When Ca2In/GaAs(001) is calculated with r2SCAN with HSE06 band edges (remark: this method failed its lab check), the barrier height Φ_Bn is 0.06 eV and the barrier height Φ_Bp is 1.17 eV.
We ran r2SCAN with HSE06 band edges on Sc/Si(110) and found that its barrier height Φ_Bn is 0.36 eV and its barrier height Φ_Bp is 0.76 eV. When Sc on Si is measured, the Schottky barrier for electrons is 0.3 eV (lightly doped n-type, diode saturation current). When Sc on Si (amorphous, a-Si:H) is measured, the Schottky barrier for holes is 0.97 eV (film, hydrogenated amorphous Si, p-type, no intentional insulating layer, dark I-V).
We ran r2SCAN+rVV10 with HSE06 band edges on a cubic AcH2(111)/orthorhombic Si2N2O(110) Schottky contact (remark: this method failed a lab check: a barrier's change between two metals on one substrate) and found that its barrier height Φ_Bn is 3.11 eV and its barrier height Φ_Bp is 3.54 eV.
We ran r2SCAN+rVV10 with HSE06 band edges on a tetragonal Nb5Si3(110)/cubic ZrO2(110) Schottky contact (remark: this method failed a lab check: a barrier's change between two metals on one substrate) and found that its barrier height Φ_Bn is 1.19 eV and its barrier height Φ_Bp is 3.81 eV.
When an amorphous Zr0.1Hf0.9O2/WS2 monolayer gate stack is calculated with r2SCAN with hybrid band edges (remark: a learned potential made the glass; this method failed its lab check), the electron barrier height is 2.044 eV and the hole barrier height is 1.991 eV.
When the Ti3C2Cl2/SnS monolayer contact is calculated with r2SCAN+rVV10 with HSE06 band edges (remark: this method failed a lab check: a barrier's change between two contacts, against spectra), the barrier height Φ_Bn is 1.565 eV and the barrier height Φ_Bp is 0.572 eV.
We ran r²SCAN on C54-TiSi2(111)/Si(001) interface with interstitial H (1.12×10¹⁴ atoms/cm²) (remark: an idealized interface; this method failed its lab check) and found that its barrier height for electrons (Φ_B,n) is 0.34 eV and its p-type Schottky barrier height is 0.44 eV.
We ran r2SCAN with HSE06 band edges on HfW2/ZnO(10-10) (remark: this method failed its lab check) and found that its barrier height Φ_Bn is -0.47 eV and its barrier height Φ_Bp is 2.97 eV.